Calculated properties

Task: estimate the DFT-LDA result for CuAg4Au3Al (Cm, No. 8) (remark: doubtful: it includes the strain energy of another functional's geometry).
Answer: E_mix (ref. Ag4Au4Al and Cu4Ag4Al, both Cm) -15.79 meV per atom